DFT results

Within r²SCAN+rVV10, CuO5TeTi (space group C2/m) is found to have a net magnetization of 0.00 Bohr magnetons per atom.
Within DFT-r2SCAN, Mn5Sn3Zr2 (space group P4mm) is found to have a net magnetization of 1.07 Bohr magnetons per atom.
NbNi3Se5 (space group Cm) was studied in r²SCAN+rVV10 (remark: the magnetic order is undecided), where its net magnetization equals 0.00 Bohr magnetons per atom.
CdCu2S4Si (space group I-42m) was studied in r²SCAN+rVV10, where its net magnetization equals 0.00 Bohr magnetons per atom.
Within DFT-r2SCAN, ordered Mg0.6Cd0.4O (space group P2_1/m) is found to have a net magnetization of 0.00 Bohr magnetons per atom.
LiO2Ti (space group C2/m) was studied in DFT-PBEsol, where its net magnetization equals 0.00 Bohr magnetons per atom.
Sn2GeAs4 (space group P3m1) was studied in r²SCAN+rVV10, where its net magnetization equals 0.00 Bohr magnetons per atom.
Cu6O15W4 (space group C2/m) was studied in DFT-HSE06, where its net magnetization equals 0.00 Bohr magnetons per atom.
Within r²SCAN+rVV10, ordered InSb0.25As0.75 (space group P-43m) is found to have a net magnetization of 0.00 Bohr magnetons per atom.
F6ScY (space group Pmn2_1) was studied in r²SCAN+rVV10, where its net magnetization equals 0.00 Bohr magnetons per atom.
Al5BeCo4Mn4 (space group Cmmm) was studied in DFT-r2SCAN (remark: the magnetic order is undecided), where its net magnetization equals 0.12 Bohr magnetons per atom.
CCuSr (space group P-1) was studied in DFT-r2SCAN, where its net magnetization equals 0.00 Bohr magnetons per atom.